Calculated properties

r2SCAN meta-GGA run on CuTaS3 (copper tantalum sulfide) in Pnma, #62, (1 0 2) facet, S-terminated, with S beneath, from the bulk band edges finished: electron affinity (EA) = 5.22 eV
HSE06 hybrid DFT run on rhombohedral perovskite lanthanum aluminium oxide, defect pair of N substituting for O and Si substituting for Al finished: μ_spin(q = +4) = 0 Bohr magnetons, μ_spin(q = +1) = 1 Bohr magnetons, μ_spin(q = 0) = 0 Bohr magnetons
PBE0 run on monoclinic ZrO2 in P21/c, N on O's site next to Ta on Zr's site (remark: N_O–Ta_Zr(+6) may not be converged) finished: Eb for (N_O-Ta_Zr)[6+] from N_O[5+] + Ta_Zr[+] (positive if bound) = -1.12 eV
DD-RSH-CAM run on Sr2Si2Se5 in P2_1/c, #14, Cl substituting for Se, site 4e at 0.33 0.51 0.29 finished: charge-state transition level (-/+) referenced to the VBM = 2.74 eV, charge-state transition level (-/+) under the CBM = 0.52 eV
r2SCAN with HSE06 band edges run on anatase TiO2 in I41/amd, interstitial Ti (remark: further charges may be stable) finished: unpaired electron number in the q = +4 state = 0.00, unpaired electron number in the q = +3 state = 1
r2SCAN meta-GGA run on Sr6Rh5O15 (strontium rhodium oxide) in R32, #155, (10-11) facet, terminated by 2 O, with Sr beneath, from the bulk band edges finished: electron affinity (EA) = 4.14 eV
r2SCAN with HSE06 band edges run on Al2Si2O7 in C2/c, #15, native Si interstitial finished: ZPL (h⁺ capture at q = 0) = 4.00 eV, Franck-Condon shift dFC for capture of a hole by a center of charge 0 = 1.68 eV, emission maximum assuming radiative hole capture by a center of charge 0 = 2.32 eV, free-to-bound emission linewidth at 300 K (hole capture in charge state 0) = 0.84 eV
r2SCAN meta-GGA run on trigonal yttrium oxide fluoride(0001) slab, F-terminated, with Y beneath finished: direction-averaged surface stress (tensile positive) = 2.1 N/m
RPA+ on HSE06's orbitals run on germanium(IV) oxide, N_i diffusion, rutile, q = +1 (remark: this method missed its lab check) finished: migration barrier in all three dimensions = 0.89 eV
r2SCAN with HSE06 band edges run on cubic magnesium dioxide, S substituting for O (remark: further charges may be stable) finished: unpaired electron number in the q = +1 state = 1, unpaired electron number in the q = 0 state = 0.00
r2SCAN with HSE06 band edges run on HfTiO4 in P-1, Cl on O's site, site 2i at 0.22 0.08 0.88, in the growth that favours it most finished: defect formation energy at the valence band maximum (q = +1) = -1.91 eV, defect formation energy at the valence band maximum (q = 0) = 2.08 eV
r2SCAN meta-GGA run on Zn0.933Ru0.067Se in F-43m, random alloy (remark: Its Ru was calculated without spin, though such an ion may have a moment. In our three tests the state with spin was the lower, so these values may be a wrong state's) finished: mean nearest-neighbour Zn–Se distance = 2.45 Å, mean nearest-neighbour Ru–Se distance = 2.41 Å
r2SCAN+rVV10 run on Ba2MnTe3 (barium manganese telluride) in Pnma, #62, neutral Ba vacancy, site 4c at 0.25 0.25 0.96, Ba-rich finished: unrelaxed E_form = 6.24 eV
r2SCAN meta-GGA run on Ba-Rh-Pd-In compound Ba2RhPdIn6 in Immm, #71 finished: formation energy = -0.51 eV per atom
HSE06 hybrid DFT run on α-quartz silicon(IV) oxide, defect pair of C substituting for Si and N substituting for O finished: Eb for EF = Ev + Eg/2 (positive if bound) = 0.70 eV, Eb for neutral pair from neutral constituents (positive if bound) = 0.84 eV
r2SCAN with HSE06 band edges run on AgBi2InS5 in Cmc21, F on S's site, site 4a at 0 0.43 0.93, in the growth that favours it most finished: E_form (EF at midgap) = 0.56 eV
r2SCAN meta-GGA run on BaZnAsF(1 0 1) slab in P4/nmm, #129, As-terminated, with ZnF beneath, from the bulk band edges finished: electron affinity (EA) = 3.61 eV
r2SCAN meta-GGA run on La-Co-Sn compound La4Co2Sn5 in C2/m, #12, (0 0 1) facet, Sn-terminated, with 2 La beneath finished: local magnetic moment of the topmost Co atoms = 1.67 Bohr magnetons
r2SCAN with HSE06 band edges run on IrSiS in P2_1/c, #14 finished: p-type limit of EF − EV = 0.22 eV, n-type doping limit below the CBM = -0.42 eV
HSE06 hybrid DFT run on SnGe2Si in I-42d, (001) surface, ending in SnSi over 2 Ge, from the bulk band edges finished: electron affinity (EA) = 3.65 eV
r2SCAN meta-GGA run on TiW3N4 (titanium tungsten nitride) in Pm-3m, #221, (1 1 1) facet, terminated by N (out of 4 N), with TiW3 beneath and, on the other side, terminated by 3 N (out of 4 N), with TiW3 beneath finished: tensile surface stress averaged over both faces and all in-plane directions = 3.7 N/m
CCSD(T) embedded in RPA+ run on zinc monoxide, Au_i diffusion, wurtzite, q = +1 (remark: this method missed its lab check) finished: migration barrier in all three dimensions = 1.14 eV
r2SCAN+rVV10 run on TlSnPS4(0 1 0) slab in Pna2_1, #33, terminated by Tl (out of TlPS), with S, S, PS (out of TlPS), Sn, S, S, Sn, TlPS, S, S, S, S, TlPS and Sn beneath finished: vertical relaxation of surface thallium (negative towards the centre of the slab) = -0.29 Å
r2SCAN meta-GGA run on PtGe2 in Pnnm, dilute B solute on Ge's site (remark: with a chemical potential of 0.0 eV for the replaced atom) finished: enthalpy of dissolution of the solute from its elemental form = 1.84 eV